Simulation summary

PBEsol ΔSCF on r2SCAN+rVV10 geometries run on hydroxylated monoclinic ZrO2(-111) surface (4.5 bridging OH/nm²), surface Zr atom (bonded to 6 O, and to N of the adsorbate; 1.5 Å below the adsorbate-free surface's top heavy atom; one of 2 alike) beside the adsorbed product of the step O-Zr(NMe2)3* + O3 → O-Zr(NMe2)2(NMeCH2-OOOH)* (earlier: Zr(NMe2)4 binds at O-H and loses NMe2 as HNMe2), areal coverage of 0.75 per square nanometer (remark: its lab check passed, but had no case like this; the product may have lower forms; less sure for a transition metal in a compound) finished: core-level Zr 3d5/2 binding-energy shift (relative to the substrate's own line) = -0.08 eV